With DFT (r2SCAN), we obtain for Mg2 O7 V2 (space group C2/m) (-1.5% equibiaxial strain in (100)) a longest Mg bond length in the first coordination shell of 2.194 Å and a perpendicular strain ε_⊥ along the (100) normal of 1.815 %.